Calculated properties

silanol-terminated alpha-cristobalite SiO2 (101) surface, 4.9 OH nm⁻², all single silanols, etch step (*CH2)2(*O)SiF + H2O(g) → (*CH2)(*O)SiF(OH) + *CH3 (H2O breaking the Si-C back bond; CH2 in place of two of the site's O neighbours), 1.63 nm^2 surface supercell by r2SCAN+rVV10 => bond length of the newly formed Si–O bond in the product state 1.62 angstrom, bond length of the newly formed C–H bond in the product state 1.08 angstrom
Si(100)-(2×1) with one OH and one H on each dimer, all OH on the same side of the dimer row, etch step (*Si)2(*SiH)Si(OH) + H2O(g) + H2O(g) → (*Si)2Si(OH)2 + *SiH2 + H2O(g) (H2O breaking the Si-Si dimer bond, with a second H2O as the proton's relay), 1.18 nm^2 surface supercell by r2SCAN+rVV10 => bond length of the newly formed Si–O bond in the product state 1.65 angstrom, bond length of the newly formed Si–H bond in the product state 1.48 angstrom